[DFT-r2SCAN] tetragonal Ba₂ZnF₆ [I4/mmm]: bulk modulus B = 67 GPa
[r2SCAN+U+rVV10] rhombohedral TlFeCl₆ [R-3]: mass per unit volume = 4.22 g/cc, signed distance to the hull of all other phases (positive above) = 59 meV per atom
[DD-r2SCANH with spin-orbit coupling] orthorhombic K₂NaGaP₂ [Ibam]: calculated band gap Eg = 2.71 eV
[r2SCAN+rVV10] Pr2BC [C2/m]: mass per unit volume = 5.63 g/cc, signed distance to the hull of all other phases (positive above) = -12 meV per atom, DOS(EF) = 0.61 per eV per atom
[DFT-r2SCAN] orthorhombic Hf₃Rh₅ [Pbam]: mass per unit volume = 13.52 g/cc, signed distance to the hull of all other phases (positive above) = -39 meV per atom, cohesive energy of the solid = 6.73 eV per atom, DOS(EF) = 0.39 per eV per atom
[DFT-r2SCAN] rhombohedral Y₂Cu₂CdTe₅ [R3m]: mass per unit volume = 5.93 g/cc, signed distance to the hull of all other phases (positive above) = 36 meV per atom, cohesive energy of the solid = 3.79 eV per atom
[DFT-PBEsol] KAcTe2 [R-3m]: calculated smallest direct band-gap energy Eg,dir = 2.14 eV
[DFT-r2SCAN] tetragonal BaMg₄GeSi₂ [P4/mmm]: mass per unit volume = 3.29 g/cc, signed distance to the hull of all other phases (positive above) = -8 meV per atom, cohesive energy of the solid = 3.16 eV per atom, DOS(EF) = 0.09 per eV per atom
[r2SCAN+U] Sr4Mn3O9 [I4mm]: calculated smallest direct band-gap energy Eg,dir = 0.84 eV
[DFT-r2SCAN] monoclinic RbScCr₄Te₈ [C2/m] (remark: the magnetic order is undecided): net spin moment = 0.00 μ_B/atom
[DFT-PBE] double perovskite Sr₂LuTaO₆: heat of formation = -3.17 eV per atom
[DFT-PBE] tetragonal Cs₃Ca₂H₆ [I4/mmm]: mass per unit volume = 2.95 g/cc, signed distance to the hull of all other phases (positive above) = 89 meV per atom, cohesive energy of the solid = 2.06 eV per atom, DOS(EF) = 0.23 per eV per atom
[DFT-HSE06] monoclinic Cs₂Zn₃TeS₃ [Cc]: calculated smallest direct band-gap energy Eg,dir = 3.64 eV
[DFT-HSE06] tetragonal AgAl₅Se₈ [P-42m]: calculated smallest direct band-gap energy Eg,dir = 2.54 eV
[DFT-HSE06] monoclinic CuCoF₆ [C2/m]: electronic band gap at the HSE06 level = 3.06 eV
[DFT-r2SCAN] tetragonal LaRhIrSnGe [P4/nmm]: bulk modulus B = 141 GPa